{"formula": "TiTa₄C₂N₃", "sg": "P3m1", "xc": "PBEsol", "speed of sound (shear waves, polycrystal) [km s⁻¹]": 3.770, "Θ_D (elastic) [K]": 565.7}
{"formula": "NiTa", "sg": "P4/mmm", "xc": "HSE06", "heat of formation [eV/atom]": -0.07}
{"formula": "SiGeC2", "sg": "P-4m2", "xc": "B1WC", "calculated bandgap energy [eV]": 2.36}
{"formula": "1T-cobalt ditelluride", "xc": "HSEsol+SOC", "DOS near E_F (about ±0.2 eV) [states/eV per atom]": 0.329}
{"formula": "Mg₃BN₃ (magnesium boronitride)", "sg": "P4/mmm", "case": "+0.8% equibiaxial strain in (001)", "xc": "PBEsol", "E(ε) − E(0) [meV atom⁻¹]": 1.112, "average in-plane normal stress (+ tensile, − compressive) [GPa]": 2.140}
{"formula": "Cd₃Mg₂SeS₄", "sg": "Cm", "xc": "PBEsol", "heat of formation [eV/atom]": -0.92}
{"formula": "TaB₂ (tantalum diboride)", "sg": "Pmmn", "xc": "PBEsol", "calculated bandgap energy [eV]": 0.00, "lab value": "TaB2 (phase not stated): band gap 0 eV (metallic, no gap)"}
{"formula": "Zn₂SrO₃", "sg": "Immm", "xc": "optB86b-vdW", "calculated minimum direct energy gap [eV]": 2.010}